Computed values

## CdHg2Se3 (Cc), Mg_i defect
r²SCAN+rVV10 results
effective volume of one added magnesium atom: 35.7 Å³
change in total cell magnetisation on addition of one magnesium atom: 0.00 μB

## pyrochlore Ru2Lu2O7, Mg_i defect
r2SCAN results
effective volume of one added magnesium atom: 11.1 Å³
change in total cell magnetisation on addition of one magnesium atom: 0.11 μB

## B1 indium phosphide, Mg_i defect
r2SCAN results
effective volume of one added magnesium atom: 26.7 Å³
change in total cell magnetisation on addition of one magnesium atom: 0.00 μB

## Y2(CN2)3 (C2/m), interstitial Mg
r2SCAN results
effective volume of one added magnesium atom: 2.0 Å³

## Ir2InO6 (P21/m), Mg_i defect
SCAN results
effective volume of one added magnesium atom: 8.2 Å³
change in total cell magnetisation on addition of one magnesium atom: 0.22 μB